Calculated properties

crystal  space group  case  method  remark  result
initially clean NiAl(110) after adsorption of 4.3 Cl atoms per nm²  -  simulation cell with a 0.92 nm² cross-section parallel to the surface  r2SCAN+rVV10  from a provisional projection  mean Cl-Ni ICOHP (added Cl bonded to 1 Al and 1 Ni) -1.11 eV; mean Cl-Ni bond order ICOBI (added Cl bonded to 1 Al and 1 Ni) 0.18; mean Cl-Al ICOHP (added Cl bonded to 1 Al and 1 Ni) -4.76 eV; mean Cl-Al bond order ICOBI (added Cl bonded to 1 Al and 1 Ni) 0.57
amorphous In-Zn oxide (In:Zn = 1:3)  -  O atom (bonded to 1 In and 3 Zn; 2.55 Å from the defect) at an O vacancy holding one H (charge -1; as H on metal; the missing O was bonded to 1 In and 3 Zn; nearest metals Zn at 1.5 Å, Zn at 2.0 Å, Zn at 2.1 Å, In at 2.1 Å and In at 3.5 Å)  LAK on r2SCAN geometries  such values missed their lab check; a learned potential made the glass; it may ionize in a larger cell; metals trap two of the electrons, and in HSE06 such forms are almost never as stable as charge +1  quadrupole coupling C_Q of ¹⁷O 2.95 MHz
aqueous conversion of [Fe(C6H4O2)(OH)(H2O)3] (distorted octahedral, sextet, ligand bound by 2 phenolic O) to [Fe(C6H4O2)(OH)(H2O)2] (trigonal bipyramidal, sextet, ligand bound by 2 phenolic O)  -  balanced by liquid water; ligand, in any protonation state: catecholate  LC-ωPBE-D3(BJ)/SMD//B3LYP-D4 with no outer waters  not checked against measurements  standard Gibbs energy change at 25 °C -6.1 kJ/mol
elementary step CH3C(CH3)O* → CH3C(CH2)O* + H* at the N/Ti-terminated (100) surface of TiN  -  -  rev-vdW-DF2  this method missed its lab check  activation barrier from the adsorbed reactant 0.95 eV; energy of the transition state relative to the gas-phase reactant -0.01 eV
isolated W adatom on W(110) with 0.25 ML of Ga substituted into the surface layer  -  -  transition-state theory on RPBE with r2SCAN+rVV10's prefactor  not checked against measurements; the added element's arrangement is assumed; the prefactor is assumed, and may be tenfold off  rate per path of exchange with a surface atom (25 °C) 1.8e-16 s⁻¹; rate per path of exchange with a surface atom (100 °C) 7.6e-11 s⁻¹; rate per path of exchange with a surface atom (250 °C) 0.00019 s⁻¹; rate per path of exchange with a surface atom (400 °C) 0.69 s⁻¹
amorphous indium zinc oxide with an atomic In:Zn ratio of 1:5  -  In atom (neighbours O at 2.07, 2.07, 2.15 and 2.19 Å; H at 2.00 Å; nearest metal Zn at 3.03 Å; 2.0 Å from the defect) at an O vacancy holding one H (charge 0; as H on metal; the missing O was bonded to 2 In and 1 Zn; nearest metals In at 2.3 Å, Zn at 2.5 Å, Zn at 2.6 Å, In at 2.7 Å and In at 2.8 Å)  LAK on r2SCAN geometries  a learned potential made the glass; the structure isn't a minimum in HSE06; this form is never the stable one in HSE06  net s spin on the atom (in its PAW sphere) 0.001 electrons; net p spin on the atom (in its PAW sphere) 0.004 electrons; net d spin on the atom (in its PAW sphere) 0.002 electrons
pristine copper (111) substrate  -  Cl atom (bonded to Zr, and to Cu of the surface; one of 4 alike) of intact adsorbed ZrCl4, θ = 1.14 nm⁻²  r2SCAN+rVV10  -  bond length Cl-Zr 2.48 Å; bond length Cl-Cu (to the surface) 2.50 Å; height above the adsorbate-free surface's top heavy atom 2.6 Å
fluorosilicate glass (SiOF) with 7% F (modelled as Si36F8O68)  -  reaction Si-O + H2 → Si-H + H-O of one molecule with one Si-O bond, at one 1.62 Å bond picked as typical, with the attacked Si bonded to 4 O, and the leaving O to 2 Si at an angle of 142° to the bond, with the molecule beside it, before it reacts  r2SCAN+rVV10  the glass is a bond-switching model  Bader charge of the attacked Si 3.28 e; Bader charge of the leaving O -1.63 e; Bader charge of the molecule's attacking H -0.02 e; Bader charge of the transferred H 0.03 e
second intermediate in the aqueous cleavage of the Si-N bond of SiF3-NHSiH3 (a cluster model of silicon nitride) by HF with H3O⁺  -  3 further explicit waters, etchant at 1 mol/L, its parts already together, associative path; at this point: adduct  ωB97M-V/SMD//B3LYP-D4  -  Si-N Wiberg bond order (bond to the leaving group) 0.48; intrinsic atomic orbital charge on the central Si 2.07 e; intrinsic atomic orbital charge on the leaving N -0.96 e
gaseous Ga(NMe2)2⁺  -  singlet, cation of: bis(dimethylamido)gallium  ωB97X-D3(BJ)  -  zero-point energy 4.514 eV
aqueous cleavage of the Si-F bond of Si(SiH3)3-F (a cluster model of silicon after a halogen's etch) by HO2⁻ (keeping its O-O bond)  -  microsolvated by 3 extra waters, 1 mol/L etchant, associative route  PBE0-D3(BJ)/SMD//B3LYP-D4  this method missed its lab check  Gibbs energy of the reactant complex relative to the separated reactants (25 °C) 20.8 kJ/mol; Gibbs energy of the first transition state relative to the separated reactants (Si-O forms, 25 °C) 39.9 kJ/mol; Gibbs energy of the intermediate relative to the separated reactants (adduct, 25 °C) -21.6 kJ/mol; Gibbs energy of the second transition state relative to the separated reactants (Si-F breaks, 25 °C) 6.9 kJ/mol; Gibbs energy of the product complex relative to the separated reactants (25 °C) -16.9 kJ/mol
bare Mo(110) versus amorphous Si3N4 with 4.3 NH2 and 4.3 NH per nm²  -  initial uptake of bis(cyclopentadienyl)dihydridomolybdenum after the inhibitor bis(dimethylamino)dimethylsilane (100 Pa; a layer with a one-molecule gap in each cell wherever it stays), precursor at 10 Pa  transition-state theory on optB88-vdW//r2SCAN+rVV10 (no better than guessing on published processes)  r2SCAN+rVV10 missed its lab check on sticking probabilities; first steps on ideal surfaces, not a film's selectivity; one patch of a glass that a learned potential made; the slab has a lower form; this approach missed its lab check on selectivity; uptake on Mo(110) may be too high  log10 of the uptake rate on Mo(110) over that on Si3N4 (150 °C) 18.5; log10 of the uptake rate on Mo(110) over that on Si3N4 (250 °C) 16.1; log10 of the uptake rate on Mo(110) over that on Si3N4 (350 °C) 14.3
HfF4(100)  -  reaction HfCl2* + F* + SiCl4(g) → HfCl3* + SiFCl3(g) at a top Hf atom (originally bonded to 6 F), 1.52 nm² cell  RPBE//r2SCAN+rVV10  not checked against measurements; a state may be metastable  reaction energy of the ligand's uptake 0.34 eV
LiAg2Al  Fm-3m  -  hybrid DFT (HSE06)  not checked against measurements  product ρλ of resistivity and mean free path (constant mean free path) 8.73 ×10⁻¹⁶ Ω m²
gaseous MnBr(CO)2⁻  -  quartet, anion of: bromodicarbonylmanganese  ωB97X-D3(BJ)  a ground state's spin is unsure  zero-point energy 0.412 eV; lowest harmonic wavenumber 62 cm-1; highest harmonic wavenumber 1987 cm-1
amorphous gallium zinc oxide with an atomic Ga:Zn ratio of 1:1  -  O atom (bonded to 2 Ga and 1 Zn; 2.99 Å from the defect) at an O vacancy (charge 0; the missing O was bonded to 2 Ga and 1 Zn; nearest metals Zn at 1.6 Å, Ga at 1.6 Å, Ga at 2.7 Å, Zn at 3.7 Å and Ga at 3.7 Å)  DFT (r2SCAN)  not checked against measurements; a learned potential made the glass; with the core hole its sign may differ  initial-state O 1s binding-energy shift (relative to its element's mean in the defect-free film) 0.06 eV; initial-state O 1s binding-energy shift (relative to the same atom without the defect) -0.33 eV